* SiO2 (amorphous, dried, strained exposed Si, 1.4 free OH/nm²), reaction HfCl4 → HfCl3* + Cl* (opening one of the surface's Si-O bonds), 1.45 nm² cell, gas at 10 Pa: transition-state theory on r2SCAN+rVV10 (remark: this method missed its lab check on sticking probabilities; a higher saddle may lie on the way; one patch of a glass that a learned potential made; the slab has a lower form) Arrhenius activation energy of the surface reaction starting from the adsorbed state at 250 °C 0.23 eV, log10 of the prefactor of the reaction from the adsorbed state in s⁻¹ at 250 °C 12.9, log10 k_fwd (k_fwd in s⁻¹, adsorbed reactant) at 250 °C 10.6, log10 of the reverse rate constant in s⁻¹ at 250 °C -6.6, log10 of the reactive uptake coefficient at 250 °C 0.0
* W(110) with a (2×1) overlayer of 0.5 ML O in threefold hollow sites, reaction [C2H6N]* + Ru(EtCp)2 → EtCp* + [C2H6N]Ru(EtCp) (Ru(EtCp)2 = bis(ethylcyclopentadienyl)ruthenium) at a full inhibitor layer of (dimethylamino)trimethylsilane (bound by SiMe3(NMe2) → SiC3H9* + C2H6N*; 1.2 per nm²), 1.70 nm² cell: rev-vdW-DF2//r2SCAN+rVV10 (remark: not checked against measurements; an inhibitor lifts off the surface, over an unknown barrier; from a constrained structure, not a true saddle) TS energy relative to separated reactants 2.90 eV, activation barrier relative to the adsorbed state 3.84 eV
* clean (0001) surface of cobalt, HfCl4 adsorbed on a full inhibitor layer of trimethoxy(propyl)silane (bound by Si(nPr)(OMe)3 → SiC6H15O3* + ½ H2; 1.4 per nm²), 1.47 nm² cell: r2SCAN+rVV10 (remark: not checked against measurements; the inhibitors move aside, over an unknown barrier) adsorption energy for molecular (undissociated) adsorption, negative if favourable -2.34 eV
* amorphous HfO2 with 6.7 OH per nm², reaction HfCl4 → HfCl3* + Cl* at a full inhibitor layer of butyl(dimethylamino)dimethylsilane (bound by SiMe2(nBu)(NMe2) + H* → SiC6H15* + C2H7N; 2.5 per nm²), less one molecule per cell,, 1.19 nm² cell: rev-vdW-DF2//r2SCAN+rVV10 (remark: not checked against measurements; an unconfirmed saddle; one patch of a glass that a learned potential made) TS energy relative to separated reactants 0.00 eV, activation barrier relative to the adsorbed state 1.39 eV, ΔE_TS = E_TS(with inhibitor) − E_TS(without inhibitor), best site on each surface 1.76 eV